Relaxed structures from a DFT study of interstitial O near the interface of amorphous HfO2 on amorphous InGaZn4O7

They can include metastable forms and reference structures, such as a clean host or a free molecule. Learned potentials proposed many of the starting structures, and made any amorphous part.

A periodic cell (Ga11Hf40In11O158Zn44, charge +2), relaxed in HSE06:
264
Lattice="11 0 0 0 11 0 0 0 26.5684" pbc="T T T"
O 4.366 8.613 0.179
O 9.172 2.664 0.255
O 10.955 7.078 0.54
O 2.914 6.474 0.66
In 1.425 2.463 0.862
O 6.769 8.877 0.883
O 9.705 9.448 0.863
Zn 7.378 7.018 1.095
Zn 0.127 10.764 1.058
O 6.168 5.497 1.283
O 1.893 10.006 1.263
Zn 5.938 1.738 1.398
O 1.242 4.432 1.443
Zn 2.824 8.359 1.49
O 5.183 10.935 1.494
In 7.962 10.403 1.597
Zn 4.425 5.99 1.964
Zn 3.329 0.051 2.13
O 10.871 1.488 2.075
Zn 10.169 7.844 2.202
O 7.827 1.347 2.268
O 5.339 3.204 2.445
O 2.623 1.835 2.452
Zn 5.534 9.057 2.511
O 8.86 4.042 2.735
Zn 6.879 4.309 2.702
Ga 9.294 2.288 2.821
O 8.429 7.181 2.762
O 4.191 7.764 2.865
Zn 1.463 5.126 3.198
O 3.452 5.372 3.585
O 0.108 6.464 3.646
O 7.028 9.887 3.56
Zn 1.004 1.8 3.741
In 3.745 3.181 3.706
O 10.259 9.13 3.907
O 3.959 10.546 3.974
In 9.01 5.66 4.133
Zn 5.759 0.18 4.378
O 1.729 3.497 4.415
O 9.957 1.827 4.537
Zn 8.228 8.683 4.505
O 7.038 4.856 4.6
Ga 3.583 6.984 4.628
O 2.171 8.324 4.551
Ga 0.393 7.903 4.773
Zn 10.165 10.893 4.753
O 5.033 2.058 4.991
O 1.272 0.266 5.098
Ga 2.732 9.991 5.163
Zn 6.378 3.34 5.523
O 8.272 7.148 5.667
O 5.042 7.369 5.677
Zn 1.048 4.656 5.897
O 10.04 4.932 5.855
Zn 9.573 3.034 6.122
Zn 6.503 6.122 6.082
O 8.873 10.338 6.092
O 2.399 6.072 6.222
O 6 10.831 6.358
O 0.081 7.896 6.572
Ga 1.185 1.326 6.651
Zn 4.676 1.309 6.745
O 7.771 2.386 6.726
Zn 5.352 8.956 6.745
Ga 7.683 0.473 6.926
O 0.482 2.98 6.921
O 5.351 4.49 6.891
O 3.288 9.464 6.872
In 9.455 6.537 7.327
O 2.857 1.095 7.376
Zn 10.198 9.538 7.375
Zn 3.698 5.282 7.491
Zn 1.987 7.652 7.548
O 0.067 0.302 7.692
O 7.624 5.505 7.988
O 6.338 8.325 8.349
In 6.563 3.655 8.44
O 5.232 2.011 8.488
Ga 2.667 10.445 8.461
O 7.691 0.242 8.735
Zn 0.64 3.877 8.723
O 10.674 5.559 8.738
O 9.386 8.368 8.746
O 3.47 6.888 8.842
O 1.432 9.098 8.814
O 2.608 4.142 8.89
Zn 3.317 2.346 9.205
Ga 0.24 0.911 9.434
Zn 4.631 8.34 9.449
Zn 5.744 0.516 9.59
In 6.744 6.45 9.608
O 4.188 10.236 9.589
O 2.044 0.768 9.805
O 10.696 2.582 9.819
In 7.703 9.334 9.791
O 5.342 4.9 10.025
In 10.925 8.93 10.284
Zn 8.249 1.352 10.426
O 7.359 3.121 10.407
In 3.292 5.506 10.444
O 10.113 10.862 10.377
Ga 10.272 5.917 10.468
O 6.058 7.982 10.845
O 8.423 6.115 10.884
O 4.059 2.088 11.04
O 0.515 7.127 11.07
O 6.902 10.977 11.078
Zn 5.56 3.346 11.358
O 8.922 8.862 11.485
In 3.329 10.989 11.52
Zn 8.419 4.266 11.643
O 10.417 4.559 11.727
Zn 10.77 2.63 11.773
O 1.598 9.826 11.937
O 2.296 4.606 12.078
O 3.697 6.915 12.064
Zn 2.045 7.972 12.163
Zn 9.411 10.619 12.226
O 9.08 1.605 12.287
Zn 2.751 2.681 12.414
Zn 8.283 7.385 12.544
Ga 5.159 7.955 12.536
O 4.699 9.738 12.581
Zn 6.361 10.786 12.925
O 1.02 1.858 13.001
Zn 0.554 5.464 13.075
O 5.143 4.014 13.162
O 6.511 7.042 13.427
O 3.726 0.955 13.455
O 8.18 4.115 13.579
Zn 3.495 5.14 13.589
Zn 1.035 10.888 13.689
O 6.544 1.616 13.775
Ga 8.267 2.282 13.847
O 1.369 7.152 13.779
O 9.525 6.685 13.9
O 10.188 10.002 13.88
Zn 6.482 5.091 13.986
Zn 10.725 8.149 14.32
O 7.144 9.604 14.29
O 2.965 3.222 14.438
Zn 4.055 10.277 14.601
Hf 4.815 2.241 14.666
O 10.934 4.303 14.666
O 4.484 8.241 14.76
O 2.155 9.764 14.913
Hf 1.137 2.721 14.995
O 9.284 1.551 15.19
Hf 9.275 5.285 15.361
O 3.109 5.793 15.401
Hf 2.545 7.746 15.419
Hf 8.719 10.358 15.361
Hf 6.476 7.866 15.514
O 0.957 0.902 15.637
O 7.258 5.921 15.623
O 4.761 0.712 16.028
O 5.143 3.797 16.016
O 8.445 8.38 16.12
O 0.609 7.982 16.17
O 8.204 3.798 16.272
O 7.516 0.49 16.546
O 10.216 10.043 16.629
O 1.826 3.346 16.841
Hf 1.279 10.308 16.872
Hf 3.404 4.645 17.045
O 5.358 6.567 17.023
O 5.851 9.108 17.015
Hf 8.727 2.077 17.223
O 9.798 6.058 17.174
O 2.859 8.782 17.209
Hf 6.582 4.737 17.365
Hf 10.041 8.086 17.439
Hf 5.836 0.066 17.649
O 1.929 0.708 18.112
O 10.238 3.515 18.106
Hf 4.432 7.938 18.179
O 10.147 1.056 18.32
O 2.954 6.197 18.27
O 7.267 2.894 18.359
Hf 0.916 2.323 18.53
O 4.864 4.242 18.472
O 0.256 9.439 18.683
O 7.654 5.848 18.787
O 8.723 8.699 18.935
O 7.512 0.298 18.999
O 4.716 9.888 18.969
O 5.101 1.495 19.226
Hf 9.52 5.088 19.188
O 2.304 3.769 19.29
O 0.36 6.907 19.423
Hf 9.377 10.624 19.571
O 5.631 7.434 19.807
Hf 1.901 5.691 20.048
Hf 4.177 3.227 20.068
Hf 7.651 7.646 20.24
Hf 7.193 1.969 20.288
Hf 1.046 8.746 20.361
O 8.594 3.674 20.478
O 2.818 7.625 20.509
O 0.617 1.99 20.563
O 2.392 10.285 20.58
Hf 4.353 10.974 20.552
O 10.945 4.658 20.724
O 8.978 1.134 20.864
O 9.048 6.436 20.87
O 5.902 3.413 21.099
O 3.647 5.091 21.111
O 10.873 10.354 21.122
O 3.314 1.645 21.186
O 8.343 9.523 21.346
O 6.181 0.482 21.406
Hf 10.002 2.727 21.579
Hf 4.673 7.44 21.604
Hf 1.572 0.664 21.825
O 4.731 9.453 21.905
O 6.712 7.916 22.13
O 10.923 8.028 22.122
Hf 10.329 5.902 22.335
O 1.458 6.034 22.257
O 7.828 2.476 22.739
O 5.587 5.86 22.674
Hf 6.638 9.994 22.668
Hf 6.665 4.125 22.859
Hf 9.819 9.875 22.889
O 10.883 1.318 23.044
O 2.077 3.496 23.061
Hf 3.345 4.962 23.129
O 1.678 9.775 23.067
O 10.371 3.952 23.22
O 8.266 5.564 23.283
O 3.537 7.244 23.335
Hf 1.5 7.746 23.5
O 8.258 10.978 23.619
O 4.811 3.523 23.674
O 2.353 1.081 23.783
O 8.73 8.365 23.877
O 5.689 0.575 24.116
Hf 7.062 7.086 24.104
Hf 0.858 2.674 24.326
O 10.934 6.7 24.478
O 6 8.863 24.483
Hf 7.363 1.517 24.618
O 10.798 9.621 24.743
Hf 4.051 1.934 24.796
Zn 9.196 4.52 24.841
O 7.431 3.651 24.937
O 2.468 5.693 24.87
Hf 1.827 10.478 25.044
O 5.558 6.113 25.249
O 2.178 8.447 25.282
Hf 3.876 7.183 25.504
O 3.692 0.066 25.703
O 2.544 2.928 25.71
O 10.963 4.02 25.7
Hf 9.827 8.077 25.664
O 8.236 6.81 25.86
O 0.74 0.995 25.972
O 5.503 2.434 26.129
Hf 5.525 10.121 26.091
O 9.2 1.651 26.165
Zn 6.052 4.39 26.209
O 7.283 0.27 26.263
Hf 1.102 5.616 26.407

A periodic cell (Ga11Hf40In11O158Zn44, charge +2, net moment 2 μB), relaxed in HSE06:
264
Lattice="11 0 0 0 11 0 0 0 26.5684" pbc="T T T"
O 4.359 8.618 0.207
O 9.124 2.614 0.258
O 10.957 7.08 0.531
O 2.93 6.467 0.668
O 9.716 9.45 0.85
In 1.447 2.446 0.872
O 6.789 8.852 0.858
Zn 7.401 6.993 1.08
Zn 0.163 10.738 1.091
O 6.184 5.48 1.28
Zn 5.952 1.723 1.387
O 1.252 4.416 1.444
O 1.891 9.964 1.403
Zn 2.836 8.33 1.538
O 5.193 10.921 1.505
In 7.963 10.395 1.574
Zn 4.44 5.966 1.966
O 10.857 1.496 2.07
Zn 3.347 0.027 2.17
Zn 10.183 7.837 2.199
O 7.827 1.319 2.292
O 5.341 3.19 2.428
O 2.631 1.816 2.464
Zn 5.561 9.022 2.495
O 8.865 4.01 2.742
Zn 6.885 4.289 2.702
O 8.447 7.154 2.746
Ga 9.284 2.256 2.87
O 4.225 7.733 2.885
Zn 1.477 5.104 3.203
O 7.043 9.856 3.549
O 3.466 5.349 3.588
O 0.121 6.442 3.646
Zn 1.008 1.786 3.742
In 3.759 3.162 3.71
O 10.271 9.106 3.907
O 3.981 10.532 4.004
In 9.022 5.641 4.128
Zn 5.787 0.155 4.374
O 1.74 3.477 4.421
Zn 8.242 8.669 4.506
O 9.973 1.8 4.564
O 7.047 4.841 4.598
Ga 3.6 6.959 4.637
O 2.188 8.302 4.554
Ga 0.409 7.881 4.772
Zn 10.187 10.862 4.769
O 5.054 2.043 4.987
O 1.281 0.247 5.102
Ga 2.741 9.97 5.171
Zn 6.393 3.326 5.527
O 8.286 7.131 5.66
O 5.052 7.346 5.696
Zn 1.058 4.642 5.899
O 10.05 4.916 5.856
Zn 9.585 3.022 6.143
Zn 6.518 6.104 6.085
O 8.883 10.314 6.097
O 2.41 6.056 6.222
O 6.015 10.815 6.358
O 0.095 7.88 6.572
Ga 1.195 1.315 6.651
Zn 4.687 1.292 6.739
O 7.784 2.37 6.731
Zn 5.362 8.943 6.746
Ga 7.697 0.456 6.93
O 0.495 2.969 6.928
O 5.359 4.472 6.893
O 3.293 9.442 6.882
In 9.465 6.526 7.326
O 2.868 1.078 7.372
Zn 10.216 9.522 7.384
Zn 3.709 5.271 7.493
Zn 1.998 7.645 7.548
O 0.069 0.297 7.691
O 7.629 5.496 7.984
In 6.567 3.643 8.443
O 6.347 8.317 8.353
O 5.237 1.997 8.486
Ga 2.671 10.435 8.464
O 7.698 0.231 8.739
Zn 0.649 3.87 8.729
O 10.678 5.549 8.74
O 3.474 6.881 8.843
O 9.395 8.355 8.751
O 1.429 9.094 8.813
O 2.617 4.133 8.89
Zn 3.325 2.337 9.201
Ga 0.241 0.905 9.433
Zn 4.636 8.333 9.45
Zn 5.749 0.504 9.59
In 6.748 6.443 9.604
O 4.19 10.228 9.592
O 2.047 0.763 9.802
O 10.696 2.576 9.819
In 7.711 9.325 9.793
O 5.345 4.894 10.025
In 10.931 8.927 10.294
Zn 8.251 1.346 10.429
O 7.36 3.115 10.41
In 3.295 5.5 10.445
O 10.115 10.859 10.381
Ga 10.272 5.913 10.468
O 6.06 7.974 10.846
O 8.423 6.111 10.885
O 4.06 2.084 11.04
O 0.516 7.119 11.075
O 6.906 10.97 11.081
Zn 5.561 3.341 11.361
O 8.926 8.857 11.489
In 3.328 10.986 11.521
Zn 8.417 4.264 11.646
O 10.414 4.555 11.728
Zn 10.765 2.626 11.771
O 1.596 9.819 11.934
O 2.292 4.604 12.074
O 3.697 6.908 12.068
Zn 2.046 7.966 12.168
Zn 9.405 10.616 12.228
O 9.077 1.603 12.292
Zn 2.748 2.681 12.41
Zn 8.281 7.381 12.547
Ga 5.16 7.952 12.533
O 4.697 9.735 12.58
Zn 6.356 10.787 12.927
O 1.018 1.853 12.995
Zn 0.544 5.469 13.078
O 5.139 4.015 13.161
O 6.508 7.044 13.431
O 3.724 0.952 13.455
O 8.174 4.115 13.581
Zn 3.491 5.143 13.585
Zn 1.03 10.884 13.687
O 6.539 1.617 13.775
O 1.363 7.154 13.784
Ga 8.263 2.282 13.853
O 9.523 6.683 13.904
O 10.183 10.002 13.882
Zn 6.477 5.092 13.987
Zn 10.719 8.149 14.328
O 7.143 9.607 14.292
O 2.958 3.221 14.434
Zn 4.048 10.275 14.603
Hf 4.809 2.244 14.665
O 10.926 4.303 14.665
O 4.478 8.246 14.767
O 2.147 9.761 14.912
Hf 1.129 2.72 14.986
O 9.282 1.554 15.197
Hf 9.269 5.285 15.367
O 3.105 5.794 15.396
Hf 2.539 7.747 15.425
Hf 8.716 10.362 15.364
Hf 6.472 7.871 15.518
O 0.955 0.902 15.632
O 7.254 5.925 15.624
O 4.752 0.718 16.031
O 5.134 3.8 16.016
O 8.442 8.384 16.125
O 0.604 7.979 16.178
O 8.193 3.798 16.274
O 7.505 0.497 16.54
O 10.215 10.044 16.628
O 1.811 3.352 16.832
Hf 1.275 10.316 16.874
Hf 3.393 4.646 17.04
O 5.354 6.58 17.022
O 5.848 9.118 17.017
Hf 8.71 2.079 17.235
O 9.788 6.061 17.18
O 2.852 8.797 17.21
Hf 6.572 4.747 17.365
Hf 10.038 8.092 17.448
Hf 5.829 0.077 17.647
O 1.926 0.721 18.107
O 10.223 3.519 18.112
Hf 4.425 7.95 18.178
O 10.147 1.062 18.316
O 2.942 6.21 18.253
O 7.266 2.923 18.375
Hf 0.911 2.335 18.521
O 4.853 4.256 18.468
O 0.245 9.459 18.691
O 7.639 5.865 18.787
O 8.71 8.72 18.934
O 7.518 0.335 18.99
O 4.713 9.9 18.968
O 5.093 1.51 19.224
Hf 9.499 5.093 19.185
O 2.298 3.785 19.274
O 0.357 6.935 19.417
Hf 9.374 10.641 19.572
O 5.622 7.446 19.805
Hf 1.896 5.711 20.032
Hf 4.168 3.243 20.064
Hf 7.64 7.659 20.234
Hf 7.185 1.987 20.305
Hf 1.04 8.763 20.366
O 8.582 3.697 20.502
O 2.818 7.644 20.488
Hf 4.342 10.99 20.546
O 0.618 2.007 20.557
O 2.381 10.308 20.567
O 10.944 4.673 20.707
O 8.977 1.154 20.867
O 9.048 6.456 20.853
O 5.888 3.44 21.093
O 3.631 5.107 21.106
O 10.863 10.375 21.128
O 3.307 1.662 21.188
O 8.329 9.537 21.348
O 6.173 0.485 21.396
Hf 10.011 2.745 21.572
Hf 4.659 7.457 21.6
Hf 1.565 0.68 21.821
O 4.716 9.468 21.9
O 6.699 7.927 22.127
O 10.906 8.05 22.12
O 1.448 6.062 22.245
Hf 10.327 5.918 22.317
O 7.764 2.465 22.734
O 5.561 5.875 22.68
Hf 6.618 10.005 22.668
Hf 6.662 4.14 22.855
Hf 9.791 9.89 22.884
O 10.88 1.346 23.045
O 1.694 9.786 23.047
O 2.061 3.528 23.065
Hf 3.345 4.99 23.128
O 10.349 3.978 23.208
O 8.241 5.588 23.253
O 3.521 7.262 23.329
Hf 1.483 7.763 23.503
O 8.235 10.992 23.624
O 4.801 3.54 23.678
O 2.345 1.104 23.776
O 8.695 8.391 23.897
O 5.658 0.582 24.096
Hf 7.041 7.095 24.097
Hf 0.843 2.713 24.324
O 10.914 6.715 24.458
O 5.961 8.862 24.481
Hf 7.314 1.526 24.624
O 10.805 9.61 24.714
Hf 4.035 1.948 24.788
O 7.449 3.674 24.941
Zn 9.19 4.634 24.851
O 2.463 5.717 24.869
Hf 1.829 10.49 25.016
O 5.553 6.128 25.257
O 2.179 8.468 25.283
Hf 3.872 7.206 25.51
O 3.68 0.076 25.709
O 2.534 2.943 25.71
O 10.971 4.07 25.673
Hf 9.822 8.081 25.657
O 8.264 6.748 25.833
O 9.346 1.841 25.942
O 0.774 0.957 26.015
O 5.516 2.428 26.107
Hf 5.514 10.126 26.094
Zn 6.058 4.396 26.198
O 7.259 0.271 26.256
Hf 1.113 5.613 26.418

A periodic cell (Ga11Hf40In11O157Zn44), relaxed in r2SCAN:
263
Lattice="11 0 0 0 11 0 0 0 26.5684" pbc="T T T"
O 4.733 2.813 0.003
O 4.545 8.526 0.16
O 10.699 7.318 0.459
O 7.864 1.562 0.645
O 2.859 6.55 0.583
In 1.489 2.692 0.818
Zn 5.958 1.857 1.098
Zn 7.549 6.411 1.124
Zn 0.179 10.912 1.148
O 9.713 9.685 1.202
O 1.967 10.08 1.238
O 5.519 10.937 1.32
O 1.174 4.655 1.363
O 6.018 5.25 1.433
Zn 2.873 8.432 1.384
In 7.773 10.534 1.762
Zn 3.543 0.105 1.933
Zn 4.305 6.027 1.885
O 10.859 1.744 1.972
Ga 9.027 2.245 2.01
O 2.693 1.86 2.327
Zn 10.128 7.986 2.269
O 8.714 3.98 2.509
O 8.432 7.051 2.651
Zn 6.761 4.042 2.809
O 5.647 2.444 2.939
O 4.006 7.712 2.853
Zn 1.416 5.203 3.142
O 8.418 0.946 3.218
Zn 5.351 8.835 3.496
O 3.499 5.299 3.562
O 0.116 6.581 3.643
O 6.999 9.67 3.559
Zn 0.874 1.835 3.686
In 3.672 3.144 3.704
O 4.199 10.519 3.822
In 9.008 5.601 4.047
O 10.178 9.195 4.016
Zn 5.761 0.747 4.165
O 1.619 3.576 4.28
Zn 9.65 0.112 4.472
O 7.023 4.849 4.575
Ga 3.46 6.938 4.647
O 2.193 8.42 4.652
Zn 8.25 8.796 4.73
Ga 0.398 8.033 4.788
O 1.692 0.461 4.961
Ga 2.895 10.108 5.078
O 10.475 1.704 5.156
O 4.731 2.356 5.303
O 5.092 7.615 5.362
Zn 6.269 3.446 5.626
O 8.23 7.131 5.671
Zn 1.069 4.641 5.849
O 10.04 4.961 5.792
Zn 6.451 6.26 5.918
O 5.989 0.028 6.146
O 8.754 10.341 6.101
Zn 9.61 3.092 6.207
O 2.453 6.088 6.181
Ga 0.991 1.391 6.439
O 0.078 7.91 6.597
O 7.757 2.49 6.739
Zn 5.408 9.123 6.665
Zn 4.519 1.225 6.816
O 3.482 9.703 6.821
Ga 7.619 0.573 6.891
O 0.586 3.132 7.029
O 5.464 4.804 6.957
In 9.479 6.537 7.307
Zn 10.16 9.609 7.312
O 2.702 1.219 7.467
Zn 3.707 5.298 7.533
Zn 1.863 7.576 7.632
O 0.077 0.308 7.661
O 7.839 5.428 8.152
O 6.332 8.367 8.228
Ga 2.641 10.536 8.407
O 5.226 2.087 8.471
In 6.625 3.681 8.453
O 7.625 0.304 8.701
O 10.832 5.701 8.729
O 9.382 8.431 8.723
Zn 0.698 3.952 8.774
O 3.445 6.931 8.81
O 1.482 9.129 8.786
O 2.671 4.209 8.93
Zn 3.264 2.357 9.175
Zn 4.624 8.401 9.328
Ga 0.237 0.975 9.374
Zn 5.712 0.624 9.634
In 6.797 6.487 9.574
O 4.185 10.293 9.559
O 10.681 2.641 9.804
In 7.697 9.394 9.751
O 2.005 0.783 9.888
O 5.396 4.944 10.057
In 10.943 9.003 10.259
O 10.075 10.938 10.334
Zn 8.287 1.353 10.419
O 7.382 3.116 10.439
In 3.348 5.546 10.47
Ga 10.308 5.969 10.457
O 6.065 8.046 10.751
O 8.467 6.16 10.906
O 4.081 2.108 11.014
O 6.894 0.019 11.077
O 0.525 7.195 11.078
Zn 5.58 3.359 11.357
O 8.925 8.919 11.474
In 3.323 10.982 11.503
Zn 8.454 4.291 11.616
O 10.46 4.58 11.698
Zn 10.79 2.635 11.754
O 1.571 9.819 11.93
O 3.72 6.959 12.037
O 2.328 4.611 12.098
Zn 2.056 7.981 12.163
Zn 9.449 10.645 12.235
O 9.108 1.607 12.296
Zn 2.758 2.663 12.384
Zn 8.339 7.428 12.536
Ga 5.209 7.966 12.469
O 4.726 9.737 12.569
Zn 6.396 10.782 12.93
O 1.028 1.836 12.975
Zn 0.603 5.437 13.064
O 5.157 4.006 13.169
O 3.739 0.928 13.449
O 6.553 7.055 13.367
O 8.203 4.111 13.547
Zn 3.497 5.072 13.655
Zn 1.054 10.866 13.687
O 6.561 1.608 13.794
O 1.411 7.111 13.768
Ga 8.287 2.277 13.853
Zn 6.5 5.111 13.919
O 9.553 6.681 13.877
O 10.213 9.971 13.88
Zn 10.769 8.123 14.322
O 7.159 9.597 14.298
O 2.965 3.179 14.403
O 10.944 4.271 14.63
Zn 4.088 10.246 14.586
Hf 4.821 2.208 14.684
O 4.524 8.216 14.761
O 2.187 9.718 14.88
Hf 1.139 2.683 14.986
O 9.318 1.525 15.183
Hf 9.277 5.257 15.309
O 3.116 5.737 15.447
Hf 2.595 7.699 15.41
Hf 8.753 10.307 15.385
Hf 6.502 7.846 15.518
O 0.985 0.849 15.617
O 7.25 5.891 15.574
O 4.789 0.669 16.032
O 5.115 3.746 16.046
O 8.473 8.333 16.114
O 8.195 3.762 16.227
O 0.654 7.923 16.151
O 7.57 0.43 16.596
O 10.265 9.976 16.635
O 1.849 3.279 16.814
Hf 1.319 10.242 16.859
O 5.386 6.536 17.022
O 5.892 9.069 17.046
Hf 3.397 4.599 17.129
O 9.799 5.999 17.106
Hf 8.761 2.066 17.208
O 2.897 8.746 17.188
Hf 6.595 4.694 17.349
Hf 10.111 7.999 17.466
Hf 5.857 0.03 17.689
O 10.272 3.476 18.035
O 1.954 0.641 18.109
Hf 4.457 7.893 18.196
O 10.139 0.999 18.325
O 7.257 2.814 18.321
O 2.974 6.187 18.312
Hf 0.923 2.254 18.516
O 4.904 4.228 18.509
O 7.689 5.805 18.75
O 0.357 9.339 18.665
O 8.764 8.627 18.921
O 4.697 9.859 18.987
O 7.464 0.199 19.079
O 2.336 3.75 19.216
Hf 9.605 5.073 19.164
O 5.13 1.452 19.262
O 0.256 6.749 19.272
Hf 9.362 10.566 19.604
O 5.593 7.324 19.813
Hf 4.189 3.193 20.101
Hf 1.839 5.633 20.07
Hf 7.652 7.529 20.191
Hf 7.208 1.94 20.303
O 8.654 3.584 20.376
Hf 1.074 8.765 20.404
O 0.646 1.935 20.515
O 2.748 7.532 20.582
Hf 4.396 10.932 20.614
O 10.974 4.589 20.694
O 2.432 10.247 20.748
O 8.969 1.095 20.882
O 9.011 6.328 20.903
O 5.918 3.379 21.122
O 10.881 10.336 21.077
O 3.353 1.633 21.201
O 3.562 4.932 21.221
O 8.402 9.457 21.315
Hf 10.047 2.716 21.543
O 6.189 0.484 21.552
Hf 4.674 7.323 21.672
O 4.84 9.354 21.831
Hf 1.59 0.725 21.913
O 10.928 7.96 22.045
O 6.776 7.786 22.066
O 1.403 5.9 22.269
Hf 10.229 5.855 22.468
Hf 6.801 9.839 22.588
O 7.868 2.531 22.774
O 5.626 5.835 22.763
O 1.677 3.145 22.858
O 10.815 1.135 22.992
Hf 6.479 4.038 22.982
Hf 9.979 9.876 22.957
Hf 2.882 4.584 23.147
O 10.278 3.925 23.181
O 1.325 9.748 23.159
O 3.512 7.39 23.338
O 8.225 5.468 23.403
Hf 1.46 7.659 23.496
O 4.579 3.388 23.634
O 8.275 10.913 23.603
O 2.422 0.91 23.834
O 8.655 8.388 23.904
Hf 7.068 7.015 24.111
O 5.918 8.836 24.319
O 10.905 6.664 24.367
Hf 0.489 2.526 24.5
Hf 7.844 1.617 24.617
O 5.896 0.814 24.825
O 2.385 5.731 24.785
Zn 9.1 4.283 24.917
Hf 4.004 1.867 24.954
O 7.102 3.609 24.993
O 10.621 9.745 24.964
Hf 1.754 10.431 25.148
O 9.581 2.209 25.167
O 5.54 6.116 25.317
O 2.097 8.404 25.319
Hf 3.865 7.178 25.415
O 2.334 3.006 25.471
O 10.94 4.233 25.698
O 3.65 10.988 25.813
O 8.106 6.815 25.931
Hf 9.335 8.523 25.946
Hf 5.577 10.057 25.977
O 0.813 0.994 26.078
Zn 5.766 4.397 26.209
Hf 0.916 5.881 26.299
O 7.525 9.554 26.456
